DFT results

Compound & Space group & Case & Method & Elastic stiffness c33 [GPa] & Elastic stiffness c44 [GPa] & ν$_{VRH}$ & Longitudinal acoustic velocity (polycrystalline average) [km s⁻¹] & Polycrystalline shear wave velocity [km s⁻¹] & Debye temperature Θ$_D$ from the average sound velocity [K] \\
\hline
RbAlAsH & P6$_3$mc & - & DFT-r2SCAN & 55.53 & 23.32 & 0.230 & 4.580 & 2.712 & 313.3 \\
intermetallic Ca$_3$PtPd$_8$ & R-3m & - & DFT-r2SCAN & 208.9 & 38.32 & 0.337 & 4.525 & 2.242 & 284.5 \\
Sr$_2$SnTe$_3$ (strontium tin telluride) & P-3m1 & using the Ca$_2$SnTe$_3$ cell parameters & DFT-r2SCAN & 78.17 & 48.02 & 0.289 & 4.019 & 2.188 & 227.1 \\
Sr2HfO4 & I4/mmm & at 15 GPa & DFT-r2SCAN & 359.3 & 64.61 & 0.299 & 6.713 & 3.593 & 497.4 \\